{"formula": "Zr-doped rocksalt GaN with Zr on 12.5% of cation sites and charge-compensating cation vacancies on 4.17%", "case": "fully relaxed, single Ga₄₀Zr₆N₄₈ SQS", "xc": "r2SCAN", "remark": "the same calculation in r2SCAN+rVV10 missed its lab check", "total energy relative to the wurtzite structure [meV per formula unit]": 635.2}
{"formula": "ZB GaN containing 16.7% erbium (cation basis)", "case": "fully relaxed, single Ga₄₀Er₈N₄₈ SQS", "xc": "PBEsol", "remark": "not checked against measurements", "total energy relative to the wurtzite structure [meV per formula unit]": 39.5}
{"formula": "lutetium-doped Al₀.₆₇Sc₀.₃₃N, rocksalt phase, doping level 8.33% of cation sites", "case": "fully relaxed, single Al₂₈Sc₁₆Lu₄N₄₈ SQS", "xc": "r2SCAN", "remark": "the same calculation in r2SCAN+rVV10 missed its lab check", "total energy relative to the wurtzite structure [meV per formula unit]": 143.6}
{"formula": "In-substituted Al₀.₈₃Sc₀.₁₇N in the layered hexagonal phase, kept flat, with In at 8.33% cation-site occupancy", "case": "fully relaxed, single Al₃₆Sc₈In₄N₄₈ SQS", "xc": "PBEsol", "remark": "not checked against measurements", "total energy relative to the wurtzite structure [meV per formula unit]": 147.3}
{"formula": "O-doped zinc-blende Al₀.₈₃Sc₀.₁₇N with 12.5% anion substitution and compensating cation vacancies on 4.17% of cation sites", "case": "fully relaxed, single Al₃₈Sc₈N₄₂O₆ SQS", "xc": "PBEsol", "remark": "not checked against measurements", "total energy relative to the wurtzite structure [meV per formula unit]": 66.0}
{"formula": "zinc blende Ga0.75Sc0.25N with La on 12.5% of the cation sites", "case": "stress-free, one quasi-random Ga30Sc12La6N48 cell", "xc": "PBEsol", "remark": "not checked against measurements", "total energy relative to the wurtzite structure [meV per formula unit]": 52.3}
{"formula": "Gd-substituted AlN in the layered hexagonal phase, kept flat, with Gd at 33.3% cation-site occupancy", "case": "fully relaxed, single Al₃₂Gd₁₆N₄₈ SQS", "xc": "PBEsol", "remark": "not checked against measurements", "total energy relative to the wurtzite structure [meV per formula unit]": 208.8}
{"formula": "rock salt AlN with Mg on 12.5% of the cation sites and Mo on 4.17% of the cation sites", "case": "stress-free, one quasi-random Al40Mg6Mo2N48 cell", "xc": "HSE06 on r²SCAN+rVV10 geometries", "remark": "the same calculation in r2SCAN+rVV10 missed its lab check", "total energy relative to the wurtzite structure [meV per formula unit]": 187.4}
{"formula": "rs-Al₀.₆₇Sc₀.₃₃N doped with 6.25 cat.% Mg and compensated by V_N on 2.08% of the N sites", "case": "fully relaxed, single Al₂₉Sc₁₆Mg₃N₄₇ SQS", "xc": "PBEsol", "remark": "the same calculation in r2SCAN+rVV10 missed its lab check", "total energy relative to the wurtzite structure [meV per formula unit]": -8.7}
{"formula": "zinc blende AlN co-doped with 4.17% Zn and 2.08% V on the cation sites", "case": "fully relaxed, single Al₄₅Zn₂VN₄₈ SQS", "xc": "HSE06 on r²SCAN+rVV10 geometries", "remark": "not checked against measurements", "total energy relative to the wurtzite structure [meV per formula unit]": 58.7}
{"formula": "zinc blende AlN with B on 8.33% of the cation sites", "case": "stress-free, one quasi-random Al44B4N48 cell", "xc": "LDA", "remark": "not checked against measurements", "total energy relative to the wurtzite structure [meV per formula unit]": 42.0}
{"formula": "zinc blende Al0.75Sc0.25N with Mg on 6.25% of the cation sites and compensating vacancies on 2.08% of the N sites", "case": "stress-free, one quasi-random Al33Sc12Mg3N47 cell", "xc": "r2SCAN", "remark": "not checked against measurements", "total energy relative to the wurtzite structure [meV per formula unit]": 122.7}